Q: What does DFT (r2SCAN) give for Er-doped tetragonal (P42/nmc) Hf0.5Zr0.5O2 with Er on 6.25% of cation sites and compensating vacancies on 1.56% of O sites (lattice-matched to the polar phase's (001) plane under -2% biaxial strain, own minimum-energy orientation, cation disorder from a single Hf15Zr15Er2O63 SQS) (remark: the same calculation in r2SCAN+rVV10 missed its lab check)?
A: The energy difference from the polar Pca2_1 film, E − E_film(Pca2_1) is 17.1 meV per formula unit.

Q: What does r²SCAN+rVV10 give for Gd-doped tetragonal (P42/nmc) HfO2 with Gd on 6.25% of cation sites and compensating vacancies on 1.56% of O sites (lattice-matched to the polar phase's (001) plane under +3% biaxial strain, own minimum-energy orientation, cation disorder from a single Hf30Gd2O63 SQS) (remark: this method missed its lab check; the tetragonal cell is distorted, and is tetragonal only on average)?
A: The energy difference from the polar Pca2_1 film, E − E_film(Pca2_1) is -3.8 meV per formula unit.

Task: estimate the DFT (PBEsol) result for the P21/c monoclinic phase of HfO2 with Y dopants at 6.25% of cation sites and charge-neutralizing O vacancies at 1.56% of sites (lattice-matched to the polar phase's (111) plane under +3% biaxial strain, own minimum-energy orientation, cation disorder from a single Hf30Y2O63 SQS) (remark: not checked against measurements).
Answer: energy difference from the polar Pca2_1 film, E − E_film(Pca2_1) -49.8 meV per formula unit

Task: estimate the DFT-LDA result for antipolar orthorhombic (Pbca) Hf0.5Zr0.5O2 with Ca on 6.25% of the cation sites and compensating vacancies on 3.12% of the O sites (clamped to the polar phase's (111) plane at +2% biaxial strain, in its own lowest orientation, one quasi-random Hf15Zr15Ca2O62 cell) (remark: not checked against measurements).
Answer: energy difference from the polar Pca2_1 film, E − E_film(Pca2_1) -7.9 meV per formula unit

Q: What does HSE06 on r²SCAN+rVV10 geometries give for the monoclinic P21/c phase of ZrO2 with 1.56% uncompensated vacancies on the O sublattice (epitaxially matched to polar-phase (001) at +2% in-plane biaxial strain, oriented to minimize its own energy, Zr32O63 cell) (remark: not checked against measurements)?
A: The energy difference from the polar Pca2_1 film, E − E_film(Pca2_1) is -94.8 meV per formula unit.

Q: What does r²SCAN+rVV10 give for Hf0.5Zr0.5O2 (polar orthorhombic Pca2₁) doped with Sr on 3.12% of the cation sublattice and charge-balanced by vacancies on 1.56% of O sites (lattice-matched to the polar phase's (001) plane under -1% biaxial strain, own minimum-energy orientation, cation disorder from a single Zr16Hf15SrO63 SQS) (remark: not checked against measurements)?
A: The energy difference from the polar Pca2_1 film, E − E_film(Pca2_1) is 0.0 meV per formula unit.